Calculated properties

PBE predicts that the (100) surface of In3Ga2Sb5 (space group C2) (10.1 Å film) (remark: doubtful: it includes the strain energy of another functional's geometry) has a γ_surf of 0.5 J/m^2. PW91 gives the (110) rock-salt SrTe surface (space group #225) (11.9 Å slab) (remark: doubtful: it includes the strain energy of another functional's geometry) a γ_surf of 0.6 J/m^2. PBEsol predicts that the (100) Mg2SnSiN4 surface (space group #82) (7.1 Å slab) (remark: doubtful: it includes the strain energy of another functional's geometry) has a γ_surf of 2.9 J/m^2. WC predicts that the (001) B20 RhSi surface (space group #198) (9.4 Å slab) (remark: doubtful: it includes the strain energy of another functional's geometry) has a γ_surf of 1.7 J/m^2. Measurements on ZrO2 (amorphous) find a mean surface energy of 0.5 J/m² (surface in air, drop solution calorimetry). r²SCAN gives the (100) ferroelectric orthorhombic ZrO2 surface (7.9 Å slab) (remark: doubtful: it includes the strain energy of another functional's geometry) a γ_surf of 1.4 J/m^2. PBE predicts that the (010) surface of TiVCo2Si2 (space group P21/m) (3.6 Å film) has a γ_surf of 2.4 J/m^2. PBE+D4 predicts that the (100) facet of Ga2AlSb3 (gallium aluminum antimonide) (space group #119) (8.8 Å slab) (remark: doubtful: it includes the strain energy of another functional's geometry) has a γ_surf of 0.7 J/m^2. PET-OMat-S (machine-learned potential) predicts that the (110) facet of La-Co compound La2Co3 (space group #64) (6.4 Å slab) has a γ_surf of 0.9 J/m^2. PET-OMat-S (machine-learned potential) predicts that the (11-20) surface of Na6SiTe (space group P-6m2) (13.3 Å film) has a γ_surf of 0.2 J/m^2. WC gives the (11-20) facet of Ag-In compound AgIn (space group #187) (6.5 Å slab) (remark: doubtful: it includes the strain energy of another functional's geometry) a γ_surf of 0.7 J/m^2. PBEsol+U gives the (010) surface of Ti2N2O (space group Cmc21) (9.1 Å film) (remark: doubtful: it includes the strain energy of another functional's geometry) a γ_surf of 1.5 J/m^2. PET-MAD-S 1.6 (machine-learned potential) predicts that the (100) surface of Ca4P2O (space group I4/mmm) (9.0 Å film) has a γ_surf of 0.9 J/m^2. Measurements on the (110) surface of ZnSe (F-43m) find a surface energy of 0.6 J/m² ((110) face, fracture energy, fracture experiments). MACE-MPA-0+D3(BJ) (machine-learned potential) gives the (110) zinc-blende ZnSe surface (12.0 Å slab) a γ_surf of 0.6 J/m^2. r²SCAN gives the (10-10) facet of VMoN2 (vanadium molybdenum nitride) (space group #194) (12.1 Å slab) (remark: doubtful: it includes the strain energy of another functional's geometry) a γ_surf of 2.8 J/m^2. PBEsol gives the (110) SiCO4 surface (space group #20) (13.3 Å slab) a γ_surf of 0.3 J/m^2. PBEsol gives the (10-10) facet of fully lithiated graphite (LiC6) (11.2 Å slab) a γ_surf of 4.1 J/m^2. As measured, GaP (F-43m) has a surface energy of 2 J/m² (single crystal, (111) face, indentation bend fracture). revPBE+D3 gives the (10-10) surface of wurtzite GaP (space group P63mc) (6.7 Å film) (remark: doubtful: it includes the strain energy of another functional's geometry) a γ_surf of 0.9 J/m^2. Stillinger-Weber (force field) predicts that the (10-10) hexagonal GaN surface (11.2 Å slab) has a γ_surf of 2.1 J/m^2. PET-OMAD-S (machine-learned potential) gives the (10-11) facet of BaCd2Sb2 (barium cadmium antimonide) (space group #164) (11.0 Å slab) a γ_surf of 0.3 J/m^2. LDA gives the (001) facet of MnS (manganese sulfide) (space group #225) (7.4 Å slab) (remark: not the ground state) a γ_surf of 0.8 J/m^2. PET-OMAD-S (machine-learned potential) gives the (0001) surface of α-Ga2O3 (space group R-3c) (4.5 Å film) a γ_surf of 1.2 J/m^2. MACE-MPA-0 (machine-learned potential) gives the (100) surface of LaCuSbO (space group P4/nmm) (4.1 Å film) a γ_surf of 0.7 J/m^2. BLYP predicts that the (001) rock-salt NiH surface (11.2 Å slab) has a γ_surf of 0.9 J/m^2. PBEsol predicts that the (11-20) ordered In0.8Ga0.2As surface (space group #160) (4.2 Å slab) has a γ_surf of 0.5 J/m^2. optB88-vdW predicts that the (100) beta-SrSi2 surface (8.8 Å slab) has a γ_surf of 0.9 J/m^2. PET-OMat-S (machine-learned potential) gives the (110) surface of PtNi4Al5 (space group P4/mmm) (4.1 Å film) a γ_surf of 1.5 J/m^2. PET-MAD-S 1.6 (machine-learned potential) gives the (111) surface of YSn3 (space group Pm-3m) (5.3 Å film) a γ_surf of 0.6 J/m^2. PBE gives the (0001) facet of SnO2 (tin oxide) (space group #154) (6.3 Å slab) (remark: doubtful: it includes the strain energy of another functional's geometry) a γ_surf of 1.0 J/m^2. Measurements on SiO2 (phase not stated) find a mean surface energy of 0.307 J/m² (silica). vdW-DF-cx gives the (001) surface of alpha-cristobalite SiO2 (space group P41212) (10.6 Å film) (remark: doubtful: it includes the strain energy of another functional's geometry) a γ_surf of 2.1 J/m^2. rev-vdW-DF2 predicts that the (001) TaNb2CN2 surface (space group #71) (4.7 Å slab) (remark: doubtful: it includes the strain energy of another functional's geometry) has a γ_surf of 2.2 J/m^2. r²SCAN predicts that the (001) facet of AuIn2Sb2 (gold indium antimonide) (space group #13) (11.4 Å slab) (remark: doubtful: it includes the strain energy of another functional's geometry) has a γ_surf of 0.3 J/m^2. LDA predicts that the (100) surface of MnCoSi (space group Pnma) (11.2 Å film) (remark: doubtful: it includes the strain energy of another functional's geometry) has a γ_surf of 2.8 J/m^2.